DFT results

intermetallic Ca$_2$CdSn (space group Fm$\bar{3}$m, #225) by r2SCAN meta-GGA => V/N 27.9 Å³/atom
BaNi$_2$Si (barium nickel silicide) (space group P6$_3$/mmc, #194) by MACE-MPA-0 (machine-learned potential) => V/N 20.1 Å³/atom
MgV$_2$S$_4$ (magnesium vanadium sulfide) (space group Fd$\bar{3}$m, #227), parallel spins by DFT-LDA => V/N 18.1 Å³/atom
In$_3$GaSe$_3$S (space group Cm, #8), (100) biaxial strain, ε = -1% by MACE-MPA-0+D3(BJ) (machine-learned potential) => V/N 27.7 Å³/atom